{"formula": "ordered Sc0.5In0.5YN2", "sg": "C2/m, monoclinic", "xc": "GGA-PBEsol", "lowest optical phonon at the zone centre (negative if imaginary) [cm⁻¹]": 109.6, "mean electronic relative permittivity": 9.480, "long-wavelength refractive index (mean over directions)": 3.079}
{"formula": "As2In6P3Sb", "sg": "Pmm2, orthorhombic", "xc": "GGA-PBEsol", "lowest optical phonon at the zone centre (negative if imaginary) [cm⁻¹]": 33.53, "mean lattice thermal conductivity at 300 K [W/(m K)]": 12.25, "mean lattice thermal conductivity at 300 K with a single isotope of each element [W/(m K)]": 12.28}
{"formula": "HSSc", "sg": "P-6m2, hexagonal", "xc": "MN15", "calculated band gap [eV]": 3.39}
{"formula": "IrLa", "sg": "R-3m, rhombohedral", "xc": "HSE", "energy of formation [eV per atom]": -0.65}
{"formula": "MoN5Ta2W2", "sg": "P3m1, trigonal", "case": "+2.4% uniaxial strain along [0001]", "xc": "GGA-PBEsol", "density of states within about 0.2 eV of the Fermi level [states/eV per atom]": 0.415, "energy relative to the unstrained cell [meV/atom]": 10.75, "uniaxial stress, positive in tension [GPa]": 14.51}
{"formula": "Sr2AlNbO6", "sg": "Fm-3m", "case": "+0.5% biaxial strain in the (110) plane", "xc": "MACE-MPA-0 (machine-learned potential)", "energy relative to the unstrained cell [meV/atom]": 0.631, "mean in-plane stress, positive in tension [GPa]": 1.643}
{"formula": "ZnLaSn", "sg": "I4/mmm", "case": "on the lattice of MgLaSn", "xc": "r²SCAN", "remark": "doubtful: the average over energy may be far from the value at the Fermi level itself, and can even change the other way", "density of states within about 0.2 eV of the Fermi level [states/eV per atom]": 0.396}
{"formula": "K3O4Sr2Tl", "sg": "Cm, monoclinic", "xc": "HSE12", "calculated band gap [eV]": 2.58}
{"formula": "PdNiSb", "sg": "F-43m", "case": "on the lattice of AuNiSb", "xc": "MS2", "net moment [μB per atom]": 0.00}
{"formula": "BeAl2SiAs4", "sg": "I-42m", "xc": "r²SCAN", "density [g/cm³]": 3.874, "mean distance to the nearest neighbour [Å]": 2.343, "lattice constant a [Å]": 5.504, "lattice constant c [Å]": 11.06, "mean distance from the As site to its 4 nearest neighbours [Å]": 2.388}
{"formula": "BeBr5CsMg", "sg": "P1, triclinic", "case": "on the lattice of CsMgBeCl5", "xc": "DD-RSH-CAM", "calculated smallest direct gap [eV]": 7.362}
{"formula": "Be6OS5", "sg": "P31m, trigonal", "case": "+0.8% biaxial strain in the (0001) plane", "xc": "DD-r2SCANH", "calculated smallest direct gap [eV]": 5.569}